Calculated properties

Compound; Case; Functional; Shortest bond length between an S atom of the adsorbate and an Cu atom of the surface [Å]
PhSH adsorbed on bare Cu(111); coverage 1.14 per nm², intact; rev-vdW-DF2; 2.41